- La<sub>4</sub>PdPt<sub>3</sub> (Pmm2): r²SCAN free-carrier plasma frequency 4.78 eV, v<sub>F</sub>,rms 5.55 ×10⁵ m/s, ρ<sub>0</sub> × λ 12.5 ×10⁻¹⁶ Ω m², minimum plasma frequency 3.84 eV, ħω_p (max) 5.56 eV, resistivity scaling figure of merit ρλ for the best axis 9.28 ×10⁻¹⁶ Ω m²
- YbRhSn (P-62m): r²SCAN free-carrier plasma frequency 2.47 eV, v<sub>F</sub>,rms 2.31 ×10⁵ m/s, ρ<sub>0</sub> × λ 20.3 ×10⁻¹⁶ Ω m², minimum plasma frequency 2.33 eV, ħω_p (max) 2.73 eV, resistivity scaling figure of merit ρλ for the best axis 16.0 ×10⁻¹⁶ Ω m²
- Sr<sub>2</sub>Pt<sub>6</sub>SnSi (C2/m): r²SCAN free-carrier plasma frequency 3.47 eV, v<sub>F</sub>,rms 6.12 ×10⁵ m/s, ρ<sub>0</sub> × λ 26.0 ×10⁻¹⁶ Ω m², minimum plasma frequency 2.99 eV, ħω_p (max) 3.79 eV, resistivity scaling figure of merit ρλ for the best axis 22.6 ×10⁻¹⁶ Ω m²
- Ba<sub>2</sub>LaF<sub>8</sub> (I4/mmm): r²SCAN free-carrier plasma frequency 0.46 eV, v<sub>F</sub>,rms 0.49 ×10⁵ m/s, ρ<sub>0</sub> × λ 126 ×10⁻¹⁶ Ω m², minimum plasma frequency 0.26 eV, ħω_p (max) 0.53 eV, resistivity scaling figure of merit ρλ for the best axis 94.1 ×10⁻¹⁶ Ω m²
- HfVCo4 (F-43m): r²SCAN free-carrier plasma frequency 2.99 eV, v<sub>F</sub>,rms 2.34 ×10⁵ m/s, ρ<sub>0</sub> × λ 14.4 ×10⁻¹⁶ Ω m², current spin polarization -8 %
- Y6NiAl2 (P-62m): r²SCAN free-carrier plasma frequency 2.59 eV, v<sub>F</sub>,rms 3.13 ×10⁵ m/s, ρ<sub>0</sub> × λ 26.2 ×10⁻¹⁶ Ω m², minimum plasma frequency 1.46 eV, ħω_p (max) 3.99 eV, resistivity scaling figure of merit ρλ for the best axis 11.9 ×10⁻¹⁶ Ω m²
- PdZnAl (I4mm): r²SCAN free-carrier plasma frequency 6.90 eV, v<sub>F</sub>,rms 9.73 ×10⁵ m/s, ρ<sub>0</sub> × λ 10.5 ×10⁻¹⁶ Ω m², minimum plasma frequency 5.81 eV, ħω_p (max) 7.39 eV, resistivity scaling figure of merit ρλ for the best axis 9.25 ×10⁻¹⁶ Ω m²
- Na<sub>2</sub>UPuTe<sub>4</sub> (P2/m): r2SCAN+rVV10 free-carrier plasma frequency 0.76 eV, v<sub>F</sub>,rms 1.49 ×10⁵ m/s, ρ<sub>0</sub> × λ 171 ×10⁻¹⁶ Ω m², minimum plasma frequency 0.18 eV, ħω_p (max) 1.27 eV, resistivity scaling figure of merit ρλ for the best axis 70.9 ×10⁻¹⁶ Ω m²
- YCoNi<sub>2</sub>Ga<sub>4</sub> (R-3m): r²SCAN free-carrier plasma frequency 3.52 eV, v<sub>F</sub>,rms 4.11 ×10⁵ m/s, ρ<sub>0</sub> × λ 17.4 ×10⁻¹⁶ Ω m², minimum plasma frequency 2.25 eV, ħω_p (max) 4.01 eV, resistivity scaling figure of merit ρλ for the best axis 13.9 ×10⁻¹⁶ Ω m²
- Ca<sub>3</sub>Pt<sub>2</sub>Sn<sub>4</sub> (C2/m): r²SCAN free-carrier plasma frequency 3.07 eV, v<sub>F</sub>,rms 4.86 ×10⁵ m/s, ρ<sub>0</sub> × λ 27.2 ×10⁻¹⁶ Ω m², minimum plasma frequency 2.75 eV, ħω_p (max) 3.58 eV, resistivity scaling figure of merit ρλ for the best axis 21.3 ×10⁻¹⁶ Ω m²
- La<sub>7</sub>Sn (Fm-3m): r²SCAN free-carrier plasma frequency 3.19 eV, v<sub>F</sub>,rms 3.21 ×10⁵ m/s, ρ<sub>0</sub> × λ 16.4 ×10⁻¹⁶ Ω m²
- Nb<sub>2</sub>Mn<sub>4</sub>Zn<sub>3</sub>C<sub>3</sub> (C2/c): r²SCAN free-carrier plasma frequency 1.82 eV, v<sub>F</sub>,rms 2.16 ×10⁵ m/s, ρ<sub>0</sub> × λ 35.1 ×10⁻¹⁶ Ω m², minimum plasma frequency 1.12 eV, ħω_p (max) 2.25 eV, resistivity scaling figure of merit ρλ for the best axis 24.4 ×10⁻¹⁶ Ω m²
- Zr<sub>2</sub>TiAg<sub>2</sub> (Cmmm): r²SCAN free-carrier plasma frequency 3.08 eV, v<sub>F</sub>,rms 3.52 ×10⁵ m/s, ρ<sub>0</sub> × λ 20.4 ×10⁻¹⁶ Ω m², minimum plasma frequency 2.98 eV, ħω_p (max) 3.26 eV, resistivity scaling figure of merit ρλ for the best axis 19.0 ×10⁻¹⁶ Ω m²
- ScTiNiCu (F-43m): r²SCAN free-carrier plasma frequency 3.68 eV, v<sub>F</sub>,rms 2.91 ×10⁵ m/s, ρ<sub>0</sub> × λ 11.3 ×10⁻¹⁶ Ω m²
- Hf<sub>3</sub>Ni<sub>4</sub>Si<sub>2</sub> (P-62m): r²SCAN free-carrier plasma frequency 3.40 eV, v<sub>F</sub>,rms 2.74 ×10⁵ m/s, ρ<sub>0</sub> × λ 12.7 ×10⁻¹⁶ Ω m², minimum plasma frequency 2.29 eV, ħω_p (max) 4.93 eV, resistivity scaling figure of merit ρλ for the best axis 6.01 ×10⁻¹⁶ Ω m²
- Sc<sub>3</sub>HfC<sub>2</sub>Se<sub>2</sub> (P3m1): r²SCAN free-carrier plasma frequency 2.98 eV, v<sub>F</sub>,rms 4.31 ×10⁵ m/s, ρ<sub>0</sub> × λ 24.8 ×10⁻¹⁶ Ω m², minimum plasma frequency 0.65 eV, ħω_p (max) 3.62 eV, resistivity scaling figure of merit ρλ for the best axis 16.9 ×10⁻¹⁶ Ω m²
- CaPt<sub>3</sub>Al<sub>5</sub> (Pnma): r²SCAN free-carrier plasma frequency 4.06 eV, v<sub>F</sub>,rms 5.79 ×10⁵ m/s, ρ<sub>0</sub> × λ 18.2 ×10⁻¹⁶ Ω m², minimum plasma frequency 2.98 eV, ħω_p (max) 5.44 eV, resistivity scaling figure of merit ρλ for the best axis 10.6 ×10⁻¹⁶ Ω m²
- LaYS<sub>2</sub> (R3m): r²SCAN free-carrier plasma frequency 2.23 eV, v<sub>F</sub>,rms 4.47 ×10⁵ m/s, ρ<sub>0</sub> × λ 45.5 ×10⁻¹⁶ Ω m², minimum plasma frequency 1.71 eV, ħω_p (max) 2.45 eV, resistivity scaling figure of merit ρλ for the best axis 38.9 ×10⁻¹⁶ Ω m²
- Sb(SeO<sub>3</sub>)<sub>2</sub> (R3): r2SCAN+rVV10 free-carrier plasma frequency 1.86 eV, v<sub>F</sub>,rms 2.87 ×10⁵ m/s, ρ<sub>0</sub> × λ 42.0 ×10⁻¹⁶ Ω m², minimum plasma frequency 0.75 eV, ħω_p (max) 2.22 eV, resistivity scaling figure of merit ρλ for the best axis 30.0 ×10⁻¹⁶ Ω m²
- CaHfSb (P4/nmm): r2SCAN+rVV10 free-carrier plasma frequency 2.88 eV, v<sub>F</sub>,rms 5.37 ×10⁵ m/s, ρ<sub>0</sub> × λ 32.3 ×10⁻¹⁶ Ω m², minimum plasma frequency 0.85 eV, ħω_p (max) 3.47 eV, resistivity scaling figure of merit ρλ for the best axis 22.1 ×10⁻¹⁶ Ω m²
- Zr<sub>2</sub>Rh<sub>2</sub>Sn (P4/mbm): r²SCAN free-carrier plasma frequency 3.30 eV, v<sub>F</sub>,rms 4.11 ×10⁵ m/s, ρ<sub>0</sub> × λ 21.7 ×10⁻¹⁶ Ω m², minimum plasma frequency 2.65 eV, ħω_p (max) 4.32 eV, resistivity scaling figure of merit ρλ for the best axis 15.7 ×10⁻¹⁶ Ω m²